CoPdCu2 (P-6m2) | DFT-r2SCAN | shear modulus 61 GPa | Young's modulus 165 GPa
KNaLa2Zn4As4O2 (P4mm), temperature: 300 | Boltzmann equation in PET-MAD, on a structure that the potential relaxed and DFT didn't | mean lattice thermal conductivity at 300 K by the Boltzmann equation in a learned potential 2.68 W/(m K) | lattice thermal conductivity in its best direction at 300 K by the Boltzmann equation in a learned potential 3.75 W/(m K) | lattice thermal conductivity in its worst direction at 300 K by the Boltzmann equation in a learned potential 0.56 W/(m K) | ratio of the best direction's lattice thermal conductivity to the worst's at 300 K by the Boltzmann equation in a learned potential 6.71 | mean lattice thermal conductivity with one isotope of each element at 300 K by the Boltzmann equation in a learned potential 2.70 W/(m K) | mean width of the phonons, as a share of their frequency, at 300 K by the Boltzmann equation in a learned potential 2.38 %
Cd2OS (I-42d) | DFT-r2SCAN | lattice thermal conductivity in its best direction at 300 K by the Boltzmann equation in r2SCAN 5.40 W/(m K)
FePd6 (C2/m) | DFT-r2SCAN | net moment 0.77 μB/atom
AgIn(SeO4)2 (C2/m) | DFT-r2SCAN | net moment 0.00 μB/atom
PdCrF6 (P-1) | r2SCAN+U | largest atomic moment 2.29 μB | magnetisation 0.00 T | lead of parallel spins over the best other order -31 meV per magnetic atom
AgHgGaTe3 (Cm) | DFT-HSE06 | theoretical least direct gap 0.34 eV
NaGa4F12 (Im-3) | DFT-r2SCAN | energy of formation -2.75 eV/atom
sphalerite-type cadmium selenide | DFT-HSE06 | theoretical band gap 1.47 eV; vs measured: band gap 1.7 eV (sphalerite, 300 K, direct)
CuAlS2 (copper aluminum disulfide) (Pna21) | a thermal average over PBEsol's bands (fitted to HSE06's) | electrons' conductivity mass on HSE06's bands 0.248 mₑ
Nb2ON2F (Fmmm) | DFT-r2SCAN | theoretical band gap 0.00 eV
PdAu2Si2Se6 (Pbam), temperature: 900, bands: hse06, carriers: holes, doping: 19 | r2SCAN's bands fitted to HSE06's (with spin-orbit coupling) | band gap of the bands used, in HSE06 with spin-orbit coupling 2.11 eV
MgSc3Zr2N6 (C2/m) | DFT-r2SCAN | least plasma energy over polarisations 3.97 eV | ratio of the second-greatest to the greatest of the three principal plasma energies 0.95 | share of sunlight that a flat surface absorbs 59 % | transmittance of daylight through a film 10 nm thick 88 % | plasmonic quality −ε1/ε2 at 633 nm 0.00 | reflectance at 633 nm 12 %
Ti3MoC4 (I4/mmm) | DFT-r2SCAN | shear modulus 216 GPa | Young's modulus 519 GPa
TiGa3 (I4/mmm) | DFT-r2SCAN | bulk modulus 110 GPa
NaZn2InTe4 (Pmn21) | DFT-r2SCAN | volume 33.1 Å³/atom